With DD-PBE0 on HSE06 geometries, we obtain for substitutional iron on the titanium site (Fe<sub>Ti</sub>) in rutile titanium dioxide (space group P4<sub>2</sub>/mnm, tetragonal) (charge -2, spin 2, about D2h symmetry, nucleus: Fe with 6 O at 2.04 to 2.10 Å, part of the defect and with the most spin) (remark: transition-metal guests' couplings missed their lab check; the orbital term is left out, and may be large) an isotropic hyperfine constant a of iron-57 of -20.9 MHz and a ⁵⁷Fe dipolar hyperfine parameter A<sub>dip</sub> (A∥ = A<sub>iso</sub> + 2A_dip) of 4.92 MHz.
With rev-vdW-DF2 on r²SCAN+rVV10 geometries, we obtain for one Ne atom in fluorosilicate glass (SiOF) with 7% F (modelled as Si36F8O68) (at one cell's lowest site, centred 2.93 Å from the nearest atom of the undisturbed glass, closest contact Ne to O 2.94 Å) (remark: not checked against measurements; the glass is a bond-switching model) an energy of solution from the gas phase (negative if energetically favourable) of -0.09 eV.
Calculations on the SiCl<sub>2</sub>F<sub>2</sub>* → SiCl<sub>2</sub>F* + F* step on the Ni-terminated δ-Ni<sub>2</sub>Si(100) slab (axes b < a < c) with rev-vdW-DF2 (remark: this method missed its lab check; the path may rise further; only an estimate, as no saddle converged; further bonds break past the saddle) yield an activation energy from the adsorbed reactant of 0.10 eV and an apparent activation barrier, referenced to the gas-phase reactant of -0.65 eV.
Calculations on the ionizing collision of an electron with a free SiOClBr molecule producing SiOBr + Cl⁺ + 2e with ωB97M-V//ωB97X-D3(BJ) (remark: not checked against measurements) yield a 0 K thermochemical threshold energy of 17.26 eV.